Within GGA-PBEsol, the (010) facet of Ba₂CN₂Br₂ [#12] (6.9 Å film) is found to have a conduction band minimum below the vacuum level of 1.59 eV.
The (010) facet of Pb₃Sn₂Se₅ [#71] (9.1 Å film) was studied in r²SCAN, where its conduction band minimum below the vacuum level equals 3.61 eV.
The (100) facet of BeZn₂Te₃ [#44] (6.3 Å film) was studied in MS0, where its conduction band minimum below the vacuum level equals 3.60 eV.
Within r²SCAN, the (112̄0) facet of KInSbH [#160] (13.6 Å film) is found to have a conduction band minimum below the vacuum level of 2.66 eV.
Within HISS+SOC, a two-dimensional structure of AsNbO₄ [#2] (2 layers) is found to have a conduction band minimum below the vacuum level of 2.82 eV.
The (100) facet of SrCrMn₂F₈ [#65] (10.5 Å film) was studied in HSE (remark: not the ground state), where its conduction band minimum below the vacuum level equals 2.73 eV.
The (010) facet of FrLi₂As [#59] (17.6 Å film) was studied in BLYP, where its conduction band minimum below the vacuum level equals 1.88 eV.
Within WC, the (100) facet of ordered In₀.₅Al₀.₅Se [#2] (9.9 Å film) is found to have a conduction band minimum below the vacuum level of 3.62 eV.
Within BEEF-vdW, the (100) facet of CaAg₂GeS₄ [#23] (6.8 Å film) is found to have a conduction band minimum below the vacuum level of 4.55 eV.
A tellurium-on-phosphorus substitution (Te_P) in a sheet of RhPCl₂ (1 in 9) was studied in r²SCAN (remark: doubtful), where its conduction band minimum below the vacuum level equals 5.63 eV.
Within GGA-PBEsol, the (112̄0) facet of ordered Sc₀.₂In₀.₆Ga₀.₂N [#160] (6.9 Å film) is found to have a conduction band minimum below the vacuum level of 4.05 eV.
The (010) facet of MgCdZnTe₃ [#8] (4.5 Å film) was studied in mBEEF, where its conduction band minimum below the vacuum level equals 3.21 eV.
Within r²SCAN, the (112̄0) facet of CaPdSeO₆ [#149] (5.0 Å film) is found to have a conduction band minimum below the vacuum level of 5.96 eV.
The (112̄0) facet of ordered Mg₀.₂₅Cd₀.₇₅S₀.₂₅Te₀.₇₅ [#156] (4.5 Å film) was studied in r²SCAN, where its conduction band minimum below the vacuum level equals 3.04 eV.
Within rVV10, a two-dimensional structure of PbAt₂ [#166] (3 layers) is found to have a conduction band minimum below the vacuum level of 4.20 eV.
The (010) facet of ordered In₀.₂Al₀.₈As₀.₄Sb₀.₆ [#8] (6.4 Å film) was studied in HSE12, where its conduction band minimum below the vacuum level equals 4.61 eV.
Within r²SCAN, the (110) surface of PbBiO2Cl [Cmcm] (10.2 Å film) is found to have a conduction band minimum below the vacuum level of 2.79 eV.
Within r²SCAN, the (112̄0) facet of YZrHCl [#160] (7.0 Å film) is found to have a conduction band minimum below the vacuum level of 2.71 eV.
Within HISS, the (010) surface of Mg2Cd2HgS5 [Cm] (8.2 Å film) is found to have a conduction band minimum below the vacuum level of 3.70 eV.
Within sX-LDA, the (100) facet of FrAuSe [#63] (10.9 Å film) is found to have a conduction band minimum below the vacuum level of 2.73 eV.
The (112̄0) facet of ordered Cs₁.₅Rb₀.₅KSb [#156] (12.3 Å film) was studied in GGA-PBEsol, where its conduction band minimum below the vacuum level equals 2.15 eV.
A sheet of ZrSSe was studied in HSE03 (remark: doubtful), where its conduction band minimum below the vacuum level equals 4.97 eV.
K substituting for Li in a sheet of Li2PdI6 (1 in 8) was studied in AM05, where its conduction band minimum below the vacuum level equals 5.37 eV.
The (001) facet of Sn₂Se₃ [#62] (14.3 Å film) was studied in HSE, where its conduction band minimum below the vacuum level equals 4.53 eV.
Neutral selenium on the indium site (Se_In) (site 7 of 8) in a sheet of ordered InTe₀.₂₅Se₀.₃₇₅S₀.₃₇₅ (32-atom cell) was studied in HSE (remark: doubtful: the cell, or its vacuum, may be too small for this result), where its conduction band minimum below the vacuum level equals 4.32 eV.
A two-dimensional structure of TaMoReS₆ [#8] (1 layer) was studied in LDA, where its conduction band minimum below the vacuum level equals 4.59 eV.
The (100) facet of MgAg₂GeS₄ [#82] (11.3 Å film) was studied in HISS, where its conduction band minimum below the vacuum level equals 4.34 eV.
A two-dimensional structure of SiAs₂ was studied in HSE, where its conduction band minimum below the vacuum level equals 3.67 eV.
The (10-10) surface of Cd3S2Te [P63mc] (11.1 Å film) was studied in HISS, where its conduction band minimum below the vacuum level equals 3.99 eV.
The (010) facet of Cd₂HgO₃ [#44] (10.8 Å film) was studied in GGA-PBEsol, where its conduction band minimum below the vacuum level equals 5.62 eV.
Within HISS, the (110) facet of CuMoO₄ [#63] (4.8 Å film) is found to have a conduction band minimum below the vacuum level of 5.30 eV.
Within HISS, the (101̄0) facet of CoPt₂O₆ [#162] (13.2 Å film) (remark: doubtful) is found to have a conduction band minimum below the vacuum level of 4.97 eV.